First-principles data

formula & symmetry & case & theory & formation energy [eV per atom] \\
\hline
InSiS & R-3m & - & HSE06 & -0.40 \\
RbZn4Sb3 & P4/mmm & - & r2SCAN+rVV10 & -0.20 \\
CaB3C4N & Pmm2 & - & HSE06 & -0.50 \\
NiHoB4 & Pbam & - & r²SCAN & -0.59 \\
fergusonite yttrium niobate & C2/c & - & HSE06 & -3.30 \\
Sn3Sr & Pm-3m & - & r²SCAN & -0.37 \\
PtIrMg2 & Fm-3m & - & GGA-PBEsol & -0.51 \\
BiSnHgSb & P-3m1 & - & r²SCAN & 0.05 \\
RbBrF & I4/mmm & - & r2SCAN+rVV10 & -1.98 \\
Cu3TeI & P-3m1 & - & r2SCAN+rVV10 & -0.09 \\
CdSiP2O8 & C2/m & - & r²SCAN & -2.37 \\
UTm2O6 & Immm & - & r²SCAN & -3.81 \\
AgCsTeBr & P4/nmm & - & r2SCAN+rVV10 & -0.99 \\
InAuCa & F-43m & - & GGA-PBE & -0.57 \\
Cd4Pd13La6 & Im-3m & - & r²SCAN & -0.79 \\
AlVFe2 & Fm-3m & - & r²SCAN & -0.26 \\
Sr3SiI2 & C2/m & nonmagnetic calculation & r2SCAN+rVV10 & -1.26 \\
SnPbRb2O3 & R3m & - & r²SCAN & -1.48 \\
Ga4SeS3 & R3m & - & r2SCAN+rVV10 & -0.74 \\
ScYSb2 & R-3m & - & r²SCAN & -1.25 \\
HfSrRbF7 & Cmcm & - & r²SCAN & -3.96 \\
OsCoGdH6 & R3m & - & r²SCAN & -0.27 \\
scandium oxyiodide & C2/m & - & r2SCAN+D4 & -2.84 \\
Ti2NiMgO6 & R3 & - & r2SCAN+U & -2.87 \\
Li2SiS3 & Cmc2_1 & - & r²SCAN & -1.21 \\
SrS3 & P4bm & - & r²SCAN & -1.16 \\
Cd3HgSe4 & C2/m & - & r²SCAN & -0.53 \\
RhSrGeH & P4/nmm & - & r²SCAN & -0.78 \\
Hf2NbN3 & R3m & - & r²SCAN & -1.68 \\
Li5KSe3 & Amm2 & - & r2SCAN+rVV10 & -1.39 \\
MoLiO3 & Pnma & - & GGA-PBEsol & -2.10 \\
AlZnSbSe & Pmn2_1 & - & r2SCAN+rVV10 & -0.51 \\